{"compound": "tetragonal LaTi2Ir2", "space_group": "I4/mmm", "method": "DFT (r2SCAN)", "plasma energy [eV]": 3.43, "root-mean-square Fermi velocity [×10⁵ m/s]": 3.14, "ρλ [×10⁻¹⁶ Ω m²]": 14.1, "ħω_p,min [eV]": 2.86, "maximum plasma energy ħω_p [eV]": 3.68, "ρλ product along the best axis [×10⁻¹⁶ Ω m²]": 12.5}
{"compound": "orthorhombic Ni8ZnSn2", "space_group": "Immm", "method": "DFT (r2SCAN)", "plasma energy [eV]": 4.01, "root-mean-square Fermi velocity [×10⁵ m/s]": 2.94, "ρλ [×10⁻¹⁶ Ω m²]": 11.7, "ħω_p,min [eV]": 3.70, "maximum plasma energy ħω_p [eV]": 4.25, "ρλ product along the best axis [×10⁻¹⁶ Ω m²]": 11.3}
{"compound": "orthorhombic Ba2SrGe2", "space_group": "Immm", "method": "DFT (r2SCAN)", "plasma energy [eV]": 0.91, "root-mean-square Fermi velocity [×10⁵ m/s]": 3.43, "ρλ [×10⁻¹⁶ Ω m²]": 219, "ħω_p,min [eV]": 0.69, "maximum plasma energy ħω_p [eV]": 1.08, "ρλ product along the best axis [×10⁻¹⁶ Ω m²]": 151}
{"compound": "tetragonal Sc2Ir5B2P", "space_group": "P4/mbm", "method": "DFT (r2SCAN)", "plasma energy [eV]": 3.98, "root-mean-square Fermi velocity [×10⁵ m/s]": 6.24, "ρλ [×10⁻¹⁶ Ω m²]": 20.2, "ħω_p,min [eV]": 2.48, "maximum plasma energy ħω_p [eV]": 5.93, "ρλ product along the best axis [×10⁻¹⁶ Ω m²]": 8.83}